First-principles data

HSE06 predicts that MgTcO4F (C2/c) has a calculated direct band gap of 4.68 eV.
r²SCAN0 predicts that triclinic Mg16Ca7GeF48 (P1) has a net spin moment of 0.00 Bohr magnetons per atom.
r2SCAN gives Y4GaTe3 (I-43m) a bulk modulus B0 of 59 GPa.
optB88-vdW gives rhombohedral LiB2C2 (R-3m) a ρ_calc of 2.08 g/cm^3, an E_compound − E_competing phases of 222 meV/atom and a Fermi-level density of states of 0.26 per eV per atom.
r²SCAN+U+rVV10 predicts that CaNi9O10 (P4/mmm) has a volume of 9.5 Å³ per atom.
r²SCAN+rVV10 gives triclinic NbZrSr2Rb4O7N (P1) a formation energy of -2.45 eV per atom.
r2SCAN gives Hf3Sn2C2 (R-3m) a ρ_calc of 11.08 g/cm^3, an atomisation energy per atom of 6.56 eV per atom and a Fermi-level density of states of 0.252 per eV per atom.
r²SCAN+rVV10 gives tetragonal indium(II) telluride (I4/mcm) a formation energy of -0.37 eV per atom. In experiments on it, the formation enthalpy is -17.2 kcal/mol (298 K).
r²SCAN+rVV10 predicts that monoclinic Pa2ThKO3N3 (C2/m) has a bulk modulus B0 of 83 GPa.
PBEsol, with faces that a learned potential relaxed and DFT didn't gives orthorhombic potassium fluoroberyllate (K2BeF4) (Pnma) a nanoparticle formation energy ΔEf at a size of 5 nm, using slab models relaxed only with a machine-learned interatomic potential of -3.033 eV per atom.
the study of a defect in HSE06 (with r²SCAN+rVV10's lattice and size correction) predicts that a S substitutional on As in hexagonal Al7Ga2As9 (P63cm) has a sulfur donor binding energy below the conduction band edge with the HSE06 hybrid functional of 0.21 eV, an EA − E_VBM of the defect (HSE06) of 2.00 eV and a distance of the deepest charge transition level from the closer band edge, calculated with HSE06 of 0.21 eV.
r²SCAN+rVV10 gives orthorhombic Zn3Rb2S4 (Ibam) a calculated bandgap energy of 3.31 eV.
PBE0 predicts that trigonal TiMgTeO6 (P312) has a calculated bandgap energy of 4.98 eV.
r²SCAN+rVV10 gives orthorhombic IrHfAgS4 (Ima2) a ρ_calc of 7.37 g/cm^3 and an atomisation energy per atom of 5.21 eV per atom.
r2SCAN gives tetragonal WK4O5 (I4) a ρ_calc of 3.98 g/cm^3, an E_compound − E_competing phases of 16 meV/atom and an atomisation energy per atom of 4.67 eV per atom.
r2SCAN predicts that Sr2NiO3 (P42/mmc) has a ρ_calc of 5.50 g/cm^3, an E_compound − E_competing phases of 11 meV/atom and an atomisation energy per atom of 5.18 eV per atom.
r2SCAN gives TaIrGe (F-43m) a formation energy of -0.71 eV per atom.
r²SCAN+rVV10 gives the (001) monoclinic In5O6HCl4 surface (P21/m) an electron affinity Eea calculated with a semilocal XC functional of 4.79 eV and a semi-local DFT ionization potential (IP) of 7.59 eV.
r2SCAN gives orthorhombic NiYH3 (Cmcm) a ρ_calc of 5.38 g/cm^3, an E_compound − E_competing phases of 5 meV/atom, an atomisation energy per atom of 3.72 eV per atom and a Fermi-level density of states of 0.18 per eV per atom.
r2SCAN predicts that cubic TiMn3N4 (Pm-3m) has a net spin moment of 0.43 Bohr magnetons per atom.
HSE06 gives triclinic HgSbTeF7 (P-1) a calculated direct band gap of 2.76 eV and a calculated band gap in the presence of spin-orbit coupling of 1.93 eV.
BEEF-vdW, on RPBE's structures predicts that the (10-10) hexagonal Sn3Pt4Sb surface (P63/mmc) (slab: large) has an E_ads(H) from BEEF-vdW of -0.10 eV, a CO adsorption energy (BEEF-vdW) of -0.73 eV and a ΔΔE_ads(H − CO) from DFT with BEEF-vdW of 0.63 eV.
HSE06 gives monoclinic V7BiBa12O32 (Cm) a calculated bandgap energy of 4.16 eV.
r²SCAN+rVV10 gives the (102) surface of monoclinic niobium trisulphide (NbS3) (P21/m) a specific surface energy of 0.44 J m-2.